An O atom (bonded to 1 Ga and 2 Zn; 3.58 Å from the defect) at interstitial H (charge +1; as a hydroxyl; nearest metals Zn at 2.3 Å, Zn at 2.5 Å, In at 2.5 Å, In at 2.6 Å and In at 2.8 Å) in am-InGaZnO4 was studied in LAK on r²SCAN geometries (remark: such values missed their lab check; a learned potential made the glass), where its oxygen-17 quadrupolar coupling C_Q equals 4.22 MHz.